{"formula": "hexagonal AlN (P63mc) with Si substituting for 2.78% of the Al atoms (1.3×10²¹ cm⁻³)", "case": "neutral dopant array, unrelaxed cell (undoped r2SCAN lattice), site symmetry m, SOC off", "xc": "r²SCAN", "remark": "not checked against measurements; another form is close in energy, and other methods may prefer it", "relative conduction band velocity at EF assuming one electron per dopant (doped over undoped, with the dopant-array band-folding correction)": 0.96, "Bloch spectral weight of the unfolded CB where EF would lie if each dopant donated one electron [%]": 86, "Si character of the conduction band at the Fermi level corresponding to one electron per dopant [%]": 5.8, "projected weight of the undoped conduction band on the atom to be replaced, at the level one electron per dopant would reach [%]": 1.8}
{"formula": "ZnTe (F-43m) at a substitutional I doping level of 5.6×10²⁰ cm⁻³ (Te-site dopant fraction x = 3.12%)", "case": "without spin-orbit coupling, r2SCAN+rVV10 cell size and shape kept as before doping, periodically spaced neutral dopants", "xc": "LAK on r²SCAN geometries", "remark": "not checked against measurements", "Fermi velocity relative to that of the undoped band, corrected for supercell zone folding": 0.97, "spectral weight of the band crossing EF after unfolding [%]": 95, "I-projected weight of the band at EF [%]": 2.9, "projected weight of the undoped band on the atom to be replaced, at the Fermi surface [%]": 1.4}
{"formula": "MoSe2 (2H polytype, P63/mmc) containing 3.2×10²⁰ Te atoms per cm³ on 1% of its Se lattice sites", "case": "periodically doped bulk layered solid, neutral dopants, cell held at the pristine r2SCAN+rVV10 size and shape, no spin-orbit interaction", "xc": "LAK on r²SCAN+rVV10 geometries", "remark": "not checked against measurements", "relative conduction band velocity at EF assuming one electron per dopant (doped over undoped, with the dopant-array band-folding correction)": 1.01, "Bloch spectral weight of the unfolded CB where EF would lie if each dopant donated one electron [%]": 99, "Te character of the conduction band at the Fermi level corresponding to one electron per dopant [%]": 0.5, "projected weight of the undoped conduction band on the atom to be replaced, at the level one electron per dopant would reach [%]": 0.2}
{"formula": "BP (F-43m) at a substitutional Si doping level of 6.7×10²⁰ cm⁻³ (P-site dopant fraction x = 1.56%)", "case": "neutral dopants in a periodic supercell, undoped r2SCAN lattice parameters, without SOC", "xc": "LAK on r²SCAN geometries", "remark": "not checked against measurements", "Fermi velocity relative to that of the undoped band, corrected for supercell zone folding": 0.95, "spectral weight of the band crossing EF after unfolding [%]": 88, "Si-projected weight of the band at EF [%]": 3.5, "projected weight of the undoped band on the atom to be replaced, at the Fermi surface [%]": 0.9}
{"formula": "InAs (F-43m) at a substitutional Hg doping level of 2.8×10²⁰ cm⁻³ (In-site dopant fraction x = 1.56%)", "case": "without spin-orbit coupling, r2SCAN+rVV10 cell size and shape kept as before doping, periodically spaced neutral dopants", "xc": "LAK on r²SCAN geometries", "remark": "not checked against measurements", "Fermi velocity relative to that of the undoped band, corrected for supercell zone folding": 0.94, "spectral weight of the band crossing EF after unfolding [%]": 85, "Hg-projected weight of the band at EF [%]": 3.8, "projected weight of the undoped band on the atom to be replaced, at the Fermi surface [%]": 0.4}
{"formula": "MgZnO2 (Pmc21) with Ge on 6.25% of the Mg sites (1.3×10²¹ cm⁻³)", "case": "ordered alloy, periodic array of neutral dopants, at the undoped r2SCAN lattice, no spin-orbit coupling", "xc": "r²SCAN", "remark": "not checked against measurements", "relative conduction band velocity at EF assuming one electron per dopant (doped over undoped, with the dopant-array band-folding correction)": 0.87, "Bloch spectral weight of the unfolded CB where EF would lie if each dopant donated one electron [%]": 80, "Ge character of the conduction band at the Fermi level corresponding to one electron per dopant [%]": 4.4, "projected weight of the undoped conduction band on the atom to be replaced, at the level one electron per dopant would reach [%]": 0.6}
{"formula": "F-43m GaSb with [Be_Ga] = 1.1×10²¹ cm⁻³ (6.25% of Ga sites)", "case": "without spin-orbit coupling, r2SCAN+rVV10 cell size and shape kept as before doping, periodically spaced neutral dopants", "xc": "LAK on r²SCAN geometries", "remark": "not checked against measurements", "Fermi velocity relative to that of the undoped band, corrected for supercell zone folding": 0.99, "spectral weight of the band crossing EF after unfolding [%]": 99, "Be-projected weight of the band at EF [%]": 1.4, "projected weight of the undoped band on the atom to be replaced, at the Fermi surface [%]": 1.5}
{"formula": "cubic SrTiO3 (Pm-3m) with Sb on 3.7% of the Ti sites (6.2×10²⁰ cm⁻³)", "case": "periodic array of neutral dopants, at the undoped r2SCAN lattice, no spin-orbit coupling", "xc": "LAK on r²SCAN geometries", "remark": "not checked against measurements; forms that distort the whole host were lower", "Fermi velocity relative to that of the undoped band, corrected for supercell zone folding": 0.98, "spectral weight of the band crossing EF after unfolding [%]": 89, "Sb-projected weight of the band at EF [%]": 0.1, "projected weight of the undoped band on the atom to be replaced, at the Fermi surface [%]": 3.6}
{"formula": "P6₃mc phase of InN with 1.39% of its indium atoms replaced by carbon (4.5×10²⁰ cm⁻³)", "case": "neutral dopant array, unrelaxed cell (undoped r2SCAN lattice), site symmetry m, SOC off", "xc": "TASK on r²SCAN geometries", "remark": "not checked against measurements", "Fermi velocity relative to that of the undoped band, corrected for supercell zone folding": 0.97, "spectral weight of the band crossing EF after unfolding [%]": 92, "C-projected weight of the band at EF [%]": 0.5, "projected weight of the undoped band on the atom to be replaced, at the Fermi surface [%]": 0.5}
{"formula": "hexagonal GaN (P63mc) with Cl substituting for 2.78% of the N atoms (1.2×10²¹ cm⁻³)", "case": "neutral dopants in a periodic supercell, undoped r2SCAN lattice parameters, without SOC", "xc": "LAK on r²SCAN geometries", "remark": "not checked against measurements", "Fermi velocity relative to that of the undoped band, corrected for supercell zone folding": 0.93, "spectral weight of the band crossing EF after unfolding [%]": 80, "Cl-projected weight of the band at EF [%]": 0.7, "projected weight of the undoped band on the atom to be replaced, at the Fermi surface [%]": 1.7}
{"formula": "heavily As-doped diamond (Fd-3m, doping concentration 1.4 × 10²¹ cm⁻³, 0.781% of C lattice sites)", "case": "neutral dopants in a periodic supercell, undoped r2SCAN lattice parameters, without SOC", "xc": "HSE06 on r²SCAN geometries", "remark": "not checked against measurements; the mass is rough, as the band is strongly mixed", "Fermi velocity relative to that of the undoped band, corrected for supercell zone folding": 0.97}
{"formula": "F-43m BP with [Mg_B] = 1.3×10²¹ cm⁻³ (3.12% of B sites)", "case": "neutral dopants in a periodic supercell, undoped r2SCAN lattice parameters, without SOC", "xc": "LAK on r²SCAN geometries", "remark": "not checked against measurements; its carriers are neither clearly free nor bound", "band velocity relative to the undoped band's, corrected for the dopant array's band folding, valence band, at the level one hole per dopant would reach": 0.81, "retained spectral weight of the unfolded valence band at the energy corresponding to one hole per dopant [%]": 51, "Mg orbital weight in the valence band at EF for one hole per dopant [%]": 3.5, "valence-band projection onto the replaced host atom prior to doping, at the Fermi level of one hole per dopant [%]": 1.4}
{"formula": "InGaZnO4:Ge (R3m) at a doping concentration of 4.9×10²⁰ cm⁻³ (4% of Zn replaced)", "case": "ordered uncharged dopants in a crystal with separate gallium and zinc layers, r2SCAN-optimized lattice of the undoped material, spin-orbit effects ignored", "xc": "LAK on r²SCAN geometries", "remark": "not checked against measurements", "Fermi velocity relative to that of the undoped band, corrected for supercell zone folding": 1.04, "spectral weight of the band crossing EF after unfolding [%]": 95, "Ge-projected weight of the band at EF [%]": 0.9, "projected weight of the undoped band on the atom to be replaced, at the Fermi surface [%]": 0.3}
{"formula": "InSb (F-43m) at a substitutional Be doping level of 4.5×10²⁰ cm⁻³ (In-site dopant fraction x = 3.12%)", "case": "without spin-orbit coupling, r2SCAN+rVV10 cell size and shape kept as before doping, periodically spaced neutral dopants", "xc": "LAK on r²SCAN geometries", "remark": "not checked against measurements", "Fermi velocity relative to that of the undoped band, corrected for supercell zone folding": 0.98, "spectral weight of the band crossing EF after unfolding [%]": 98, "Be-projected weight of the band at EF [%]": 0.4, "projected weight of the undoped band on the atom to be replaced, at the Fermi surface [%]": 0.7}
{"formula": "2H-WSe2 (P63/mmc) with Te on 2.08% of the Se sites (6.7×10²⁰ cm⁻³)", "case": "bulk layered crystal, periodic array of neutral dopants, at the undoped r2SCAN+rVV10 lattice, no spin-orbit coupling", "xc": "LAK on r²SCAN+rVV10 geometries", "remark": "not checked against measurements", "relative conduction band velocity at EF assuming one electron per dopant (doped over undoped, with the dopant-array band-folding correction)": 1, "Bloch spectral weight of the unfolded CB where EF would lie if each dopant donated one electron [%]": 99, "Te character of the conduction band at the Fermi level corresponding to one electron per dopant [%]": 1.1, "projected weight of the undoped conduction band on the atom to be replaced, at the level one electron per dopant would reach [%]": 0.5}
{"formula": "CdTe (F-43m) at a substitutional As doping level of 4.5×10²⁰ cm⁻³ (Te-site dopant fraction x = 3.12%)", "case": "without spin-orbit coupling, r2SCAN+rVV10 cell size and shape kept as before doping, periodically spaced neutral dopants", "xc": "r²SCAN", "remark": "not checked against measurements", "Fermi velocity relative to that of the undoped band, corrected for supercell zone folding": 0.98, "spectral weight of the band crossing EF after unfolding [%]": 87, "As-projected weight of the band at EF [%]": 7.0, "projected weight of the undoped band on the atom to be replaced, at the Fermi surface [%]": 2.6}